{"formula": "monoclinic IrCo2", "sg": "C2/m", "xc": "PBEsol+SOC", "average DOS within approximately ±0.2 eV of the Fermi level [states/eV per atom]": 1.288, "maximum site-projected spin moment [μB]": 1.532, "maximum absolute local orbital moment [μB]": 0.077}